{"formula": "AlSiAsSe", "sg": "#164", "xc": "HSE06+D3", "theoretical lowest direct bandgap [eV]": 2.32, "density [g cm⁻³]": 3.84, "energy above the convex hull of competing phases [meV per atom]": 100}
{"formula": "Sr2Zn2O2SeS", "sg": "#156", "xc": "r²SCAN", "theoretical lowest direct bandgap [eV]": 2.53}
{"formula": "AlSb (aluminum antimonide)", "sg": "#216", "xc": "HSE06", "theoretical lowest direct bandgap [eV]": 2.32, "measured": "smallest direct gap 2.3 eV (zincblende, 0 K, at zone centre)"}
{"formula": "SrCa2Sb2", "sg": "P-3m1", "xc": "HSE06", "theoretical lowest direct bandgap [eV]": 2.38}